ZnAl<sub>2</sub>O<sub>4</sub> spinel, Zn antisite on the Al site, optimal growth conditions for forming the defect
functional: r2SCAN with HSE06 band edges
remark: further charges may be stable
formation energy at the VBM for charge state 0: 1.47 eV
formation energy at the VBM for charge state -1: 3.34 eV

HfOS [P213], S vacancy
functional: HSE06
remark: further charges may be stable
trap level E<sub>t</sub> − E<sub>v</sub> (2+/+): 2.37 eV
trap depth E<sub>c</sub> − E<sub>t</sub> (2+/+): 1.64 eV
trap level E<sub>t</sub> − E<sub>v</sub> (+/0): 2.74 eV
donor ionization energy (+/0): 1.27 eV